First-principles data

When rock-salt scandium arsenide is calculated with DFT (PBE), the density of states within about 0.4 eV of the Fermi level is 0.144 states/eV per atom.